First-principles data

r2SCAN+rVV10 predicts that CsKReS4 (P21/m) has a number of 3p electrons per sulfur atom in filled states of 4.6 and a centroid of the occupied S 3p PDOS (E_F = 0) of -3.52 eV.
DFT (r2SCAN) gives Ca3Ni6Si2 (Im-3m) a number of 3d electrons per nickel atom in filled states of 9.0, a centroid of the occupied Ni 3d PDOS (E_F = 0) of -1.88 eV, a number of 3p electrons per silicon atom in filled states of 3.4 and a centroid of the occupied Si 3p PDOS (E_F = 0) of -3.78 eV.
DFT (r2SCAN) gives Ba2RhZrO6 (Fm-3m) a number of 5p electrons per barium atom in filled states of 5.9, a centroid of the occupied Ba 5p PDOS (E_F = 0) of -11.32 eV, a number of 4d electrons per rhodium atom in filled states of 7.0, a centroid of the occupied Rh 4d PDOS (E_F = 0) of -3.38 eV, a number of 4d electrons per zirconium atom in filled states of 2.0 and a centroid of the occupied Zr 4d PDOS (E_F = 0) of -3.94 eV.
DFT (r2SCAN) gives Cr4Ni15Ga (P4/mmm) a number of 3d electrons per chromium atom in filled states of 5.1, a centroid of the occupied Cr 3d PDOS (E_F = 0) of -2.45 eV, a number of 3d electrons per nickel atom in filled states of 8.8, a centroid of the occupied Ni 3d PDOS (E_F = 0) of -2.11 eV, a number of 4s electrons per gallium atom in filled states of 1.3 and a centroid of the occupied Ga 4s PDOS (E_F = 0) of -7.60 eV.
DFT (r2SCAN) predicts that Hf2Fe2CoRhAl2 (P-4m2) has a number of 5d electrons per hafnium atom in filled states of 3.2, a centroid of the occupied Hf 5d PDOS (E_VBM = 0) of -2.86 eV, a number of 3d electrons per iron atom in filled states of 7.0, a centroid of the occupied Fe 3d PDOS (E_VBM = 0) of -1.40 eV, a number of 3d electrons per cobalt atom in filled states of 7.9 and a centroid of the occupied Co 3d PDOS (E_VBM = 0) of -2.03 eV.
r2SCAN+rVV10 predicts that MoTe3SeBr (P-1) has a number of 4p electrons per selenium atom in filled states of 4.3, a centroid of the occupied Se 4p PDOS (E_VBM = 0) of -2.97 eV, a number of 4p electrons per bromine atom in filled states of 5.5 and a centroid of the occupied Br 4p PDOS (E_VBM = 0) of -2.25 eV.
DFT (r2SCAN) predicts that RhIr4 (R-3m) has a number of 4d electrons per rhodium atom in filled states of 8.2, a centroid of the occupied Rh 4d PDOS (E_F = 0) of -3.24 eV, a number of 5d electrons per iridium atom in filled states of 7.8 and a centroid of the occupied Ir 5d PDOS (E_F = 0) of -3.97 eV.
DFT (r2SCAN) gives Ag2SeS (Cm) a number of 4d electrons per silver atom in filled states of 9.6, a centroid of the occupied Ag 4d PDOS (E_F = 0) of -4.21 eV, a number of 4p electrons per selenium atom in filled states of 4.6, a centroid of the occupied Se 4p PDOS (E_F = 0) of -3.02 eV, a number of 3p electrons per sulfur atom in filled states of 4.8 and a centroid of the occupied S 3p PDOS (E_F = 0) of -3.13 eV.
r2SCAN+U predicts that Ca2CeMoO6 (P2_1/c) has a number of 2p electrons per oxygen atom in filled states of 5.0 and a centroid of the occupied O 2p PDOS (E_VBM = 0) of -3.51 eV.
r2SCAN+rVV10 predicts that KAuZrSe3 (P21/m) has a number of 3p electrons per potassium atom in filled states of 6.0, a centroid of the occupied K 3p PDOS (E_VBM = 0) of -14.13 eV, a number of 5d electrons per gold atom in filled states of 9.6, a centroid of the occupied Au 5d PDOS (E_VBM = 0) of -4.35 eV, a number of 4d electrons per zirconium atom in filled states of 2.7 and a number of 4p electrons per selenium atom in filled states of 4.7.
DFT (r2SCAN) gives YMgIn (P-62m) a number of 4d electrons per yttrium atom in filled states of 2.1, a centroid of the occupied Y 4d PDOS (E_F = 0) of -1.82 eV, a number of 5s electrons per indium atom in filled states of 1.3, a centroid of the occupied In 5s PDOS (E_F = 0) of -6.03 eV, a number of 5p electrons per indium atom in filled states of 3.2 and a centroid of the occupied In 5p PDOS (E_F = 0) of -2.00 eV.
r2SCAN+rVV10 predicts that Ra2HOAt (C2/m) has a number of 2p electrons per oxygen atom in filled states of 5.5, a centroid of the occupied O 2p PDOS (E_VBM = 0) of -0.68 eV, a number of 1s electrons per hydrogen atom in filled states of 1.7, a centroid of the occupied H 1s PDOS (E_VBM = 0) of -0.98 eV, a number of 6p electrons per astatine atom in filled states of 5.7 and a centroid of the occupied At 6p PDOS (E_VBM = 0) of -1.84 eV.